* ZrS2, sheet, +1.5% uniaxial strain along a shortest lattice vector, other dimensions held: PET-OMAD-S+D3(BJ) (machine-learned potential) E_strain 1.897 meV per atom, uniaxial stress (tension positive) 1.065 N/m